Simulation summary

Formula, Space group, System, Theory, Result
(101) monoclinic CaV3O8 surface, "C2/m, monoclinic", terminated by O over O and 2 O, r2SCAN+U, tensile surface stress τ averaged over in-plane directions 1.9 N/m
Sc4SbS3, P63/mmc, "(10-10) surface, ending in Sc2SbS2 over Sc4S2", r²SCAN, work function 3.83 eV